## Ru4Ni2AlIn5 in #139
MACE-MPA-0 (machine-learned potential) results
enthalpy of formation: -0.08 eV/atom

## TaMoCN in #160
r²SCAN results
enthalpy of formation: -0.55 eV/atom

## BiSb3S4TeSe in Cm
PET-OMat-S+D3(BJ) (machine-learned potential) results
enthalpy of formation: -0.33 eV/atom

## Ta5VC3 in P3m1
HSE results
remark: doubtful: it includes the strain energy of another functional's geometry
enthalpy of formation: -0.73 eV/atom

## TaHfMoP3 in #146
HSE results
remark: doubtful: it includes the strain energy of another functional's geometry
enthalpy of formation: -1.04 eV/atom

## ordered Al0.8Ga0.2 in #87
GGA-PBEsol results
enthalpy of formation: 0.01 eV/atom

## PbBi2SnO6 in #146
HSE results
enthalpy of formation: -1.16 eV/atom

## Y2Zn6Sn in P-3m1
HSE results
remark: doubtful: it includes the strain energy of another functional's geometry
enthalpy of formation: -0.33 eV/atom

## Na3H3I2ClBr3 in Cm
GGA-PBEsol results
enthalpy of formation: -0.93 eV/atom

## Ba2IrZnN in #123
GGA-PBEsol results
enthalpy of formation: -0.44 eV/atom

## Sn2PbSi in #160
TM results
remark: doubtful: the cell isn't fully relaxed
enthalpy of formation: 0.26 eV/atom

## Ca4Cd in #87
GGA-PBEsol results
enthalpy of formation: -0.13 eV/atom

## ZrZnInAl in #47
HSE results
enthalpy of formation: -0.42 eV/atom

## Y2Ti2GeSi in #99
r²SCAN results
enthalpy of formation: -0.76 eV/atom

## BaCaNi2Ru2Ge4 in #21
r²SCAN results
enthalpy of formation: -0.50 eV/atom

## chalcopyrite lithium indium telluride
GGA-PBEsol results
enthalpy of formation: -0.58 eV/atom

## Co3Si in #225
GGA-PBEsol results
enthalpy of formation: -0.30 eV/atom

## Ga4BAs5 in #160
HSE results
remark: doubtful: it includes the strain energy of another functional's geometry
enthalpy of formation: -0.26 eV/atom

## V2SiSb3 in #115
AM05 results
remark: doubtful: it includes the strain energy of another functional's geometry
enthalpy of formation: -0.08 eV/atom

## Sr2AuCu in #225
vdW-DF-cx results
enthalpy of formation: -0.33 eV/atom

## HgCdSTe in R3m
PET-OMAD-S (machine-learned potential) results
enthalpy of formation: -0.27 eV/atom

## Na2CaSnCl6 in #146
GGA-PBEsol results
enthalpy of formation: -1.79 eV/atom

## ordered Cd0.25Hg0.75Se in #121
SOGGA results
enthalpy of formation: -0.26 eV/atom

## La4N2Se3 in #15
HSE results
enthalpy of formation: -2.04 eV/atom

## ordered Ba0.75Ca0.25 in #123
LDA results
enthalpy of formation: 0.02 eV/atom

## Ag2TeBr6 in #148
r²SCAN+rVV10 results
enthalpy of formation: -0.62 eV/atom

## BaBeAsH in #156
HSE results
enthalpy of formation: -0.80 eV/atom

## ScGaN2 in Amm2
r²SCAN results
enthalpy of formation: -1.13 eV/atom

## AuSbSn in #129
vdW-DF-C09 results
enthalpy of formation: 0.07 eV/atom

## Al2PSb in Pmc21
TM results
enthalpy of formation: -0.24 eV/atom

## CsAgSe in #194
r²SCAN+D3(BJ) results
remark: doubtful: it includes the strain energy of another functional's geometry
enthalpy of formation: -0.81 eV/atom

## diiron phosphide in #140
SevenNet-l3i5 (machine-learned potential) results
enthalpy of formation: -0.42 eV/atom
observed: Fe2P (P-62m): formation enthalpy = -0.564 eV/atom (298 K)